First-principles data

[optB88-vdW] SiCl2 adsorbed on bare C54-TiSi2(001), coverage 0.64 per nm², intact (remark: the thin slab distorts; the surface is metastable, as it has a lower form; at best metastable, as a reacted form is lower in r2SCAN+rVV10): shortest adsorbate Si–surface Si bond length = 2.25 Å